Computed values

RPBE predicts that a lone Zn ad-atom on Ni(100) (remark: the same calculation in r2SCAN+rVV10 missed its lab check on metal adatoms) has an adatom adsorption energy E_ads (gas-phase atom as zero, negative if bound) of -1.328 eV. RPBE gives an isolated Ga adatom on clean β-Mo2N(001) (remark: the same calculation in r2SCAN+rVV10 missed its lab check on metal adatoms) an adatom adsorption energy E_ads (gas-phase atom as zero, negative if bound) of -2.747 eV. DFT-PBEsol predicts that a single W adatom on Cu(100) with Zn in a quarter of its top layer (remark: the same calculation in r2SCAN+rVV10 missed its lab check on metal adatoms; the adatom is metastable, as it's lower once it enters or rearranges the surface; functionals disagree on its spin; the added element's arrangement is assumed) has an adatom adsorption energy E_ads (gas-phase atom as zero, negative if bound) of -3.992 eV. DFT-PBEsol predicts that a single Pd adatom on Mg(0001) (remark: the same calculation in r2SCAN+rVV10 missed its lab check on metal adatoms) has an adatom adsorption energy E_ads (gas-phase atom as zero, negative if bound) of -4.147 eV. rev-vdW-DF2 predicts that a single Co adatom on θ-TaN(0001), with a full layer of NH in the places of the next N (remark: the same calculation in r2SCAN+rVV10 missed its lab check on metal adatoms; an idealized termination) has an adatom adsorption energy E_ads (gas-phase atom as zero, negative if bound) of -2.914 eV. DFT-PBEsol gives an individual aluminum atom adsorbed on the (0001) surface of titanium under an equibiaxial compressive strain of 1.5% (remark: the same calculation in r2SCAN+rVV10 missed its lab check on metal adatoms; the program warned about an electronic state) an adatom adsorption energy E_ads (gas-phase atom as zero, negative if bound) of -3.991 eV. rev-vdW-DF2 gives a single Pd adatom on bare TiN(111), ending in Ti (remark: the same calculation in r2SCAN+rVV10 missed its lab check on metal adatoms; the program warned about an electronic state) an adatom adsorption energy E_ads (gas-phase atom as zero, negative if bound) of -4.763 eV. RPBE predicts that a lone Os ad-atom on Rh(111) (remark: the same calculation in r2SCAN+rVV10 missed its lab check on metal adatoms; functionals disagree on its spin) has an adatom adsorption energy E_ads (gas-phase atom as zero, negative if bound) of -4.742 eV.